compound; case; theory; effective coordination number of N; mean bond length of N [Å]
layered hexagonal (held flat) Ga0.75Sc0.25N with In on 4.17% of the cation sites; stress-free, one quasi-random Ga34Sc12In2N48 cell; r²SCAN+rVV10; 4.0; 2.022
Mg/Zr co-substituted GaN in the layered hexagonal phase, kept flat, with cation-site fractions of 25% and 25%, respectively; zero external stress, random alloy modelled by one Ga₂₄Mg₁₂Zr₁₂N₄₈ SQS; r²SCAN+rVV10; 4.2; 2.058
wurtzite AlN with 16.7% Ca and 16.7% Ti on the cation sublattice; (0001) film, +3% biaxial strain, one Al₃₂Ca₈Ti₈N₄₈ SQS; r²SCAN+rVV10; 3.5; 1.941
wurtzite AlN with 16.7% Zn and 16.7% Ti on the cation sublattice; (0001) film, +3% biaxial strain, one Al₃₂Zn₈Ti₈N₄₈ SQS; r²SCAN+rVV10; 3.9; 1.935
wurtzite Al0.67Sc0.33N with Ti on 6.25% of the cation sites and compensating vacancies on 2.08% of the cation sites; stress-free, one quasi-random Al28Sc16Ti3N48 cell; r²SCAN+rVV10; 3.7; 1.951
wurtzite GaN with 16.7% Li and 16.7% Nb on the cation sublattice; zero external stress, random alloy modelled by one Ga₃₂Li₈Nb₈N₄₈ SQS; r²SCAN+rVV10; 3.8; 1.959
ZB GaN containing 8.33% magnesium and 8.33% titanium (cation basis); zero external stress, random alloy modelled by one Ga₄₀Mg₄Ti₄N₄₈ SQS; r²SCAN+rVV10; 4.0; 1.951
wurtzite AlN with 8.33% Ga and 8.33% Gd on the cation sublattice; zero external stress, random alloy modelled by one Al₄₀Ga₄Gd₄N₄₈ SQS; r²SCAN+rVV10; 3.8; 1.911
layered hexagonal (held flat) Al0.67Sc0.33N with Ga on 50% of the cation sites; stress-free, one quasi-random Ga24Sc16Al8N48 cell; r²SCAN+rVV10; 4.3; 2.033
rock-salt phase of Al₀.₇₅Sc₀.₂₅N containing 18.8 at.% Ca (cation basis) with a compensating N-site vacancy fraction of 6.25%; zero external stress, random alloy modelled by one Al₂₇Sc₁₂Ca₉N₄₅ SQS; r²SCAN+rVV10; 4.2; 2.041
Hf-substituted wurtzite Al₀.₇₅Sc₀.₂₅N (cation-site fraction 6.25%) with compensating cation vacancies (cation-site fraction 2.08%); (0001) film, +2% biaxial strain, one Al₃₂Sc₁₂Hf₃N₄₈ SQS; r²SCAN+rVV10; 3.7; 1.959
rs-Al₀.₇₅Sc₀.₂₅N with 6.25% Ge and 2.08% charge-compensating vacancies on the cation sites; zero external stress, random alloy modelled by one Al₃₂Sc₁₂Ge₃N₄₈ SQS; r²SCAN+rVV10; 5.7; 2.073
wurtzite Al₀.₆₇Sc₀.₃₃N containing 8.33 at.% boron relative to total cations; (0001) film, +3% biaxial strain, one Al₂₈Sc₁₆B₄N₄₈ SQS; r²SCAN+rVV10; 3.2; 1.867
Y-substituted Ga₀.₇₅Sc₀.₂₅N in the zinc blende structure, with an Y cation site fraction of 4.17%; zero external stress, random alloy modelled by one Ga₃₄Sc₁₂Y₂N₄₈ SQS; r²SCAN+rVV10; 3.9; 1.990
wurtzite GaN with 6.25% Mg and 2.08% W on the cation sublattice; zero external stress, random alloy modelled by one Ga₄₄Mg₃WN₄₈ SQS; r²SCAN+rVV10; 3.9; 1.948
wurtzite AlN with 25% Mg and 25% Ge on the cation sublattice; zero external stress, random alloy modelled by one Al₂₄Mg₁₂Ge₁₂N₄₈ SQS; r²SCAN+rVV10; 3.7; 1.909